Computed values

DFT (PBE) predicts that ordered In0.5Al0.5Te [R-3m, rhombohedral] has a mean atomic volume of 29.2 A^3/atom.